First-principles data

rev-vdW-DF2//r2SCAN+rVV10 predicts that the reaction SiH3(g) + H* → SiH4(g) (abstraction by a radical) at a surface Sn atom next to Ge on hydrogen-terminated Ge(001)-2×1 surface (2.56 nm² cell) (remark: not checked against measurements) has a reaction energy with both reactants and products at infinite separation of -1.28 eV, a reaction energy from separated reactants to adsorbed products, before desorption of -1.48 eV and an energy cost of desorbing the gaseous product from the surface of 0.20 eV.

PBE0-D3(BJ) on r2SCAN+rVV10 geometries predicts that the reaction Hf-O + H2 → Hf-H + H-O of one molecule with one Hf-O bond in Hf$_2$Si$_2$O$_5$N$_2$ glass (at one 2.11 Å bond picked for a low product, with the attacked Hf bonded to 4 O and 2 N, and the leaving O to 3 Hf at angles of 91° and 122° to the bond) (remark: the same calculation in r2SCAN+rVV10 missed its lab check on reaction energies; a learned potential made the glass; other bonds change too; the search is unsure in glasses with a metal) has an energy change on reaction, starting from the free gas and the gas-free glass (negative when favoured) of -0.37 eV.